HSE06 gives a Cl interstitial in Ge4Se3S (P-1) (ordered alloy) a distance from the Cl atom to its nearest neighbour, Ge (charge +1) of 2.13 Å and a distance from the Cl atom to its nearest neighbour, Ge (charge -1) of 2.25 Å.